DFT results

r2SCAN run on In₅N₂PAs₂ (R3m) finished: volume = 22.4 Å3/atom
r2SCAN run on AlCo₃ (R3̄m) finished: volume = 11.3 Å3/atom